Computed values

elpasolite K$_2$NaTiF$_6$ was studied in r2SCAN, where its volume equals 14.6 Å3/atom.